Computed values

MnGe (space group P213)
functional: r2SCAN
density: 7.40 g/cm³
energy above competing phases: 88 meV/atom
cohesive energy: 3.62 eV/atom
states at Fermi level: 0.41 per eV per atom

MnCaSi (space group P4/nmm)
functional: r2SCAN
density: 3.29 g/cm³
energy above competing phases: -84 meV/atom
cohesive energy: 3.85 eV/atom

Fe2YB2 (space group I4/mmm)
functional: r2SCAN
density: 6.19 g/cm³
cohesive energy: 5.51 eV/atom
states at Fermi level: 0.33 per eV per atom

SrSiO4H2 (space group P4bm)
functional: r2SCAN
density: 3.47 g/cm³
cohesive energy: 5.21 eV/atom

anti-K2NiF4-type Ca4Sb2O
functional: r2SCAN+rVV10
density: 3.95 g/cm³
energy above competing phases: -84 meV/atom
cohesive energy: 4.35 eV/atom

KCo2Se2 (space group I4/mmm)
functional: r2SCAN
density: 5.02 g/cm³
cohesive energy: 3.68 eV/atom
states at Fermi level: 0.42 per eV per atom

Fe3CrO6 (space group R32)
functional: r2SCAN+U
density: 5.21 g/cm³
energy above competing phases: 12 meV/atom

MnNdSi (space group P4/nmm)
functional: r2SCAN
density: 5.99 g/cm³
energy above competing phases: -61 meV/atom
states at Fermi level: 0.18 per eV per atom

LaMnSiF (space group P4/nmm)
functional: r2SCAN
density: 5.48 g/cm³
energy above competing phases: 2 meV/atom
cohesive energy: 5.09 eV/atom
states at Fermi level: 0.08 per eV per atom

Ba3Al2F12 (space group P-4m2)
functional: r2SCAN
density: 4.34 g/cm³
cohesive energy: 5.45 eV/atom

CoMnB (space group P4/mbm)
functional: r2SCAN
density: 7.33 g/cm³
energy above competing phases: 121 meV/atom
cohesive energy: 4.97 eV/atom
states at Fermi level: 0.38 per eV per atom

Fe2EuAs2 (space group I4/mmm)
functional: r2SCAN
density: 7.19 g/cm³
energy above competing phases: -57 meV/atom
cohesive energy: 4.10 eV/atom
states at Fermi level: 0.23 per eV per atom

CrNdAsO (space group P4/nmm)
functional: r2SCAN
density: 6.58 g/cm³
energy above competing phases: 13 meV/atom
states at Fermi level: 0.46 per eV per atom

Fe2RbF7 (space group I4/mmm)
functional: r2SCAN+U
density: 4.36 g/cm³

Cr3Fe2Sn3 (space group P63/mmc)
functional: PBE
density: 7.81 g/cm³
energy above competing phases: 215 meV/atom
cohesive energy: 3.75 eV/atom
states at Fermi level: 0.93 per eV per atom